compound	symmetry	system	method	remark	result
columbium carbide	Fm3̄m	Ir solute, rich limits set by the pure elements or spontaneous vacancies, ignoring other compounds	optB86b-vdW on r²SCAN geometries	the same calculation in r2SCAN missed its lab check; this route is in doubt	equilibrium activation energy Q for diffusion via Nb vacancies in the Nb-rich limit, measured from its lowest-energy site 7.44 eV; equilibrium Ea for C-vacancy-assisted diffusion from the ground-state site, Nb-rich 3.91 eV; equilibrium Ea for Nb-vacancy-assisted diffusion from the ground-state site, C-rich 7.32 eV; equilibrium activation energy Q for diffusion via C vacancies in the C-rich limit, measured from its lowest-energy site 4.28 eV
niobium subnitride	P3̄1m	Y solute, rich limits set by the pure elements or spontaneous vacancies, ignoring other compounds	optB86b-vdW on r²SCAN geometries	the same calculation in r2SCAN missed its lab check	equilibrium activation energy Q for diffusion via Nb vacancies in the Nb-rich limit, measured from its lowest-energy site 6.30 eV; equilibrium Ea for Nb-vacancy-assisted diffusion from the ground-state site, N-rich 4.72 eV
NbN	P-6m2	dissolved Pd, rich limits set by the pure elements or spontaneous vacancies, ignoring other compounds	optB86b-vdW on r²SCAN geometries	the same calculation in r2SCAN missed its lab check	equilibrium activation energy Q for diffusion via Nb vacancies in the Nb-rich limit, measured from its lowest-energy site 5.81 eV; equilibrium Ea for Nb-vacancy-assisted diffusion from the ground-state site, N-rich 3.14 eV